DFT results

cubic SnSiO4 [F-43m] was studied in RPBE, where its theoretical band-gap energy equals 2.7 eV. wurtzite AlSb was studied in GW (G₀W₀@PBE), where its theoretical band-gap energy equals 1.7 eV. Experiment gives AlSb (F-43m) a band gap of 1.6 eV (300 K).